r²SCAN predicts that LuV31C31H in Cm, No. 8 has a rigidity modulus of 204 GPa and an elastic modulus (E) of 498 GPa.